First-principles data

Ni2B [I4/mcm], -2.4% uniaxial strain along [001] / OFR2 / density of states within about 0.2 eV of the Fermi level: 0.635 states/eV per atom / energy relative to the unstrained cell: 4.774 meV/atom / uniaxial stress, positive in tension: -7.290 GPa
wurtz-stannite Ag₂CdSiS₄, +2.4% biaxial strain in the (010) plane, other dimensions held / r2SCAN meta-GGA (remark: without LO-TO splitting) / highest zone-center phonon: 498 cm-1
TiFeNiAl [No. 216] / OFR2 / formation energy: -0.55 eV/atom
Ag₃TaSSe₃ [No. 160] / GGA-PBEsol / formation energy: -0.41 eV/atom
SnVS3Se [P3m1] / DFT-LDA / volume: 18.5 Å³/atom
Cs₂SeF₂Cl₄ [No. 139], +2.25% uniaxial strain along [110], other dimensions held / r2SCAN meta-GGA / mean distance to the nearest neighbour: 2.524 Å / shortest distance from Se to its first shell of neighbours: 1.913 Å / longest distance from Se to its first shell of neighbours: 1.913 Å
BaSrIn₂N₂ [No. 74] / PET-OMAD-S (machine-learned potential) / transverse speed of sound in a polycrystal: 2.251 km/s / elastic Debye temperature: 266.4 K
Ti₃Mo [No. 63] / PET-OMAD-S (machine-learned potential) (remark: without LO-TO splitting) / highest zone-center phonon: 253 cm-1
RbVN₂ [No. 227] / GGA-PBEsol (remark: doubtful) / hole mass (harmonic mean over directions): 0.254 m_e
Li3ClI2 [Imm2] / HSE06+BSE / refractive index at 589 nm with excitons: 1.984
AgCdSbO₄ [No. 82] / TM (remark: doubtful: the gap is so narrow that the bands may be crossed or inverted) / computed smallest direct gap: 0.364 eV
Au2AgSb2Sn [P-4m2] / GGA-PBEsol / lowest optical phonon at the zone centre (negative if imaginary): 27.88 cm⁻¹
Ag₂ZnPbO₄ [No. 82] / HSE06 hybrid DFT / electron effective mass: 0.12 m_e
ZnCd₃SSeTe₂ [No. 8] / r2SCAN meta-GGA / electron effective mass: 0.11 m_e
NbZn₂Al [No. 123] / GGA-PBEsol / density of states within about 0.2 eV of the Fermi level: 0.237 states/eV per atom / mean Fermi velocity: 6.601 10⁵ m/s / shear modulus (Hill average): 91.32 GPa / Young's modulus (Hill average): 224.7 GPa / elastic constant C11: 248.8 GPa / elastic constant C12: 83.28 GPa
CaWSe₂O₂ [No. 80] / GGA-PBEsol (remark: doubtful) / hole mass (harmonic mean over directions): 1.505 m_e
sodium hexachlorotitanate(IV) (Na₂TiCl₆) [No. 164] / DFT-LDA / volume: 22.0 Å³/atom
Ba2Al4Si3Ge [P-4m2] / PET-MAD-S 1.6 (machine-learned potential) / elastic constant C44: 43.70 GPa / Poisson's ratio (Hill average): 0.299 / longitudinal speed of sound in a polycrystal: 4.948 km/s / transverse speed of sound in a polycrystal: 2.650 km/s / elastic Debye temperature: 315.0 K
SrHOBr [No. 186] / DFT-LDA / formation energy: -2.31 eV/atom
ZnCd₃SeTe₃ [No. 160] / SevenNet-0 (machine-learned potential) / bulk modulus: 34 GPa
FeRhF6 [R-3] / BLYP (remark: doubtful) / hole mass (harmonic mean over directions): 4.118 m_e
Pd₇Sb [No. 225] / HSE06 hybrid DFT / Poisson's ratio (Hill average): 0.419 / longitudinal speed of sound in a polycrystal: 4.252 km/s / transverse speed of sound in a polycrystal: 1.586 km/s / elastic Debye temperature: 215.2 K
AgCu₂PS₄ [No. 31] / GGA-PBEsol / volume: 17.9 Å³/atom
K₂AlInO₄ [No. 10] / DFT-LDA (remark: doubtful) / hole mass (harmonic mean over directions): 1.268 m_e